Simulation summary

* W₂Al intermetallic (P3̄m1, No. 164), (112̄0) slab, 11.1 Å thick film: DFT-PBEsol DOS near EF (about ±0.2 eV) 0.602 states/eV per atom
* TiNiSi4 (C2/m), neutral B interstitial, 36-atom cell: DFT-PBEsol DOS near EF (about ±0.4 eV) 0.336 states/eV per atom
* Ta₂W intermetallic, film, in (001) orientation,, ~10 Å thick: HSEsol work function 4.0 eV
* gold tin antimonide (AuSnSb) (Pbca, No. 61): OFR2 (remark: doubtful: it includes the strain energy of another functional's geometry) heat of formation -0.1 eV/atom
* A15 Ta₃Pt, neutral interstitial oxygen atom (Oᵢ), 32-atom supercell, Ta-rich conditions: DFT-HSE06 (remark: doubtful: it includes the strain energy of another functional's geometry) E_form -2.2 eV
* Cr6AlP (Pm-3), neutral Al vacancy, 32-atom cell, from the pure elements: MACE-MPA-0 (machine-learned potential) E_form 2.9 eV
* La2Pd3Zn6 (P-62m), (10-10) surface, 19.8 Å film: mTASK work function 2.9 eV
* Sc5Ga3 (C2/m), Lu substituting for Sc (site 3 of 4), 1 in 20: r2SCAN+SOC (remark: doubtful: it includes the strain energy of another functional's geometry) energy of substitution 0.0 eV
* HfZr₃Sb₂P₂ (P3m1, No. 156), sulfur dopant on a phosphorus site (S(P)) (next to 3 Hf and 3 Zr), 1/8 substitution: DFT-HSE06 DOS near EF (about ±0.4 eV) 0.213 states/eV per atom
* B3PAsSb (Cm), (010) surface, 6.8 Å film: DFT-PBEsol conduction band minimum below the vacuum level 4.9 eV
* Ca3MgIn (Cmcm), (001) surface, 10.9 Å film: DFT-PBEsol calculated energy gap 0.0 eV
* Pt₂Al₃ intermetallic (P3̄m1, No. 164), scandium dopant on an aluminum site (Sc(Al)) (6-fold site), 1/18 substitution: DFT-PBEsol energy of substitution 0.1 eV
* La₃Se₂S (P3̄m1, No. 164): DFT-r2SCAN lattice parameter a 4.257 angstrom, cell length c 10.47 angstrom
* InGaSe2 (Imm2), sheet, 2 layers: r2SCAN+D3(BJ) conduction band minimum below the vacuum level 4.2 eV
* eta-Fe₅Si₃, palladium dopant on a silicon site (Pd(Si)), with 16.7% palladium: HSEsol DOS near EF (about ±0.4 eV) 0.311 states/eV per atom, spin polarisation in the vicinity of the Fermi level -40.97 %, net spin magnetization integrated over the cell 25.13 Bohr magnetons, maximum site-projected spin moment 3.025 Bohr magnetons
* indium gallium aluminum phosphide (In₄Ga₃AlP₈) (Pm, No. 6): DD-RSH-CAM calculated widest DOS gap near the Fermi level EF 1.831 eV, calculated occupied-unoccupied gap 1.831 eV